Compound & System & Method & Bond order (Wiberg) of the B–O linkage to the departing fragment & Partial charge on the central B from IAO population analysis [e] & Partial charge on the leaving oxygen from intrinsic atomic orbital analysis [e] & Wiberg index for the partially formed B-O bond \\
\hline
first transition state in the aqueous cleavage of the B-O bond of B(OH)F-OSi(OH)3 (a cluster model of borosilicate glass) by water (helped by NH3) & 3 further explicit waters, etchant at 1 mol/L, associative path; at this point: B-O forms & ωB97M-V/SMD//B3LYP-D4 & 0.94 & 0.98 & -0.90 & 0.27 \\